[r²SCAN] Mo [Im-3m, cubic], interstitial H paired with Si substituting for Mo, 108-site supercell, 2.89 Å apart, sharing 2 host neighbours, H beside 4 Mo (remark: not checked against measurements): binding energy (positive for attraction) = 0.040 eV